amorphous SiO2 surface at a coverage of 4.1 Si-CH3 groups per nm², C atom (in a molecule with no bond to the surface; bonded to N and 2 C; C-N 1.38 Å, C-C 1.40 to 1.41 Å) of intact adsorbed benzotriazole, coverage 0.69 per nm²
functional: HSE06 ΔSCF on r2SCAN+rVV10 geometries
remark: not checked against measurements; one small patch, and a learned potential made the glass
core-level C 1s binding-energy shift (relative to C bonded to N and 2 C in gaseous benzotriazole, 1.38, 1.40 and 1.41 Å from its heavy neighbours): -1.22 eV

adsorbate-free Ru(0001), C atom (bonded to 3 H and N; one of 6 alike) of intact adsorbed HfCp(NMe2)3, coverage 0.99 per nm²
functional: r2SCAN ΔSCF on r2SCAN+rVV10 geometries
remark: not checked against measurements
C 1s binding energy shift with respect to C bound to 3 H and one N in gaseous CpHf(NMe2)3 after addition of the adsorbate-free surface's work function: 0.04 eV
initial-state part of the C 1s shift (relative to C bonded to 3 H and N in gaseous HfCp(NMe2)3, after adding the adsorbate-free surface's work function): 2.61 eV
final-state (screening) part of the C 1s shift (relative to C bonded to 3 H and N in gaseous HfCp(NMe2)3, after adding the adsorbate-free surface's work function): -2.57 eV

adsorbate-free Mo(110), C atom (bonded to 2 H, O and C) of intact adsorbed EtOH, coverage 0.89 per nm²
functional: PBEsol ΔSCF on r2SCAN+rVV10 geometries
remark: not checked against measurements
core-level C 1s binding-energy shift (relative to C bonded to 2 H, O and C in gaseous EtOH, after adding the adsorbate-free surface's work function): -1.00 eV

monoclinic HfO2(-111) hydroxylated to 2.3 bridged and 2.3 terminal OH groups/nm², C atom (in C2F3O2; bonded to 2 O and C) of the adsorbed product of the step OH* + CF3COOH → O2CCF3* + H2O, coverage 0.76 per nm²
functional: r2SCAN ΔSCF on r2SCAN+rVV10 geometries
remark: not checked against measurements; the product may have lower forms; less sure, as electrons probably drifted into a level that the hole pulls down
C 1s binding energy minus that of C bonded to 2 O and C in gaseous CF3COOH: -2.17 eV
final-state contribution to the C 1s core-level shift relative to C bonded to 2 O and C in gas-phase CF3COOH: -2.03 eV

α-Al2O3 (space group R-3c), C on O's site next to N on O's site, charge +3, atom: C with 1 N at 1.29 Å, 1 O at 1.47 Å and 2 Al at 2.18 to 2.22 Å, part of the defect
functional: HSE06 ΔSCF on r2SCAN geometries
remark: such values missed their lab check
C 1s XPS chemical shift vs. C on the Al site (q = +1): -2.97 eV